cubic perovskite CaTiO₃ | LDA (remark: doubtful) | hole conductivity effective mass (directional harmonic mean): 1.366 m_e
ScBN₂ in R3m | PBE | average electron effective mass: 1.25 m_e
InGa2AlO6 in Cm, -1.6% biaxial strain in the (001) plane | PBEsol | average electron effective mass: 0.26 m_e
Ga₂SeS in P3m1 | rev-vdW-DF2 (remark: doubtful: it includes the strain energy of another functional's geometry) | enthalpy of formation: -0.65 eV/atom
Fe₅Ni in P-6m2 | PET-OMat-S (machine-learned potential) | enthalpy of formation: 0.05 eV/atom
2H-WSe₂ | PBE+D3(BJ) | lowest ω_opt(Γ) (< 0 if imaginary): 26.79 cm⁻¹
InS, sheet, +3% uniaxial strain along a shortest lattice vector | LDA | calculated Eg^dir: 1.695 eV
inverse perovskite Ti₃InN, +2.25% [110] uniaxial strain, lateral dimensions fixed | vdW-DF-cx | lowest ω_opt(Γ) (< 0 if imaginary): 145.4 cm⁻¹
BaSrZr₂O₆ in P4/mmm | WC | calculated Eg^dir: 3.130 eV
Ta₃NbNi₈ in P3m1, +3% shear deformation between [0001] and [1-100] | r2SCAN | density of states within about 0.4 eV of the Fermi energy: 1.228 states/eV per atom | E(ε) − E(0): 2.916 meV atom⁻¹ | shear stress component: 2.463 GPa
In₃PSb₂ in Cmcm | PBE (remark: doubtful: the cells may differ in a second way, such as a distortion that only some of them made, so their differences needn't come from the stated change) | density: 6.508 g/cm3 | mean nearest-neighbour (NN) spacing: 2.823 Å | unit-cell parameter a: 5.841 Å | b-axis length: 19.21 Å | cell length c: 5.629 Å
HfVMoSi₆ in P2 | PET-MAD-S 1.6 (machine-learned potential) | compression modulus: 162 GPa